DFT results

We ran r²SCAN with semicore states on a Zn atom (bonded to 3 O at 1.89 to 1.96 Å) in low-density a-InGaZnO₄ (ρ = 4.75 g/cm³) (quenched, defect-free, sample ID 2) (remark: such values missed their lab check; a learned potential made the glass) and found that its quadrupole coupling C_Q of ⁶⁷Zn is 52.2 MHz. When a W vacancy in a stack of amorphous SiO2 between W(110) electrodes with 1.8 more O per nm² (electrode plane in contact with the oxide, interface 1, first shell of 2 O + 8 W, defect coverage 8.8×10¹³ cm⁻²) is calculated with hybrid DFT (HSE06) (remark: one site in one model; a hybrid's energy for a metal is a doubtful reference; not checked against measurements), the formation energy at the electrode's Fermi level (against bcc W) is 1.40 eV.